DFT results

formula	space group	case	theory	result
Al3GaN2P2	Cmm2	-	r2SCAN meta-GGA	DOS within ~0.2 eV of EF 0.075 states/eV per atom
MnZrF6	R-3	on the lattice of MnVF6	HSE06 hybrid DFT	net spin moment 0.6 μB/atom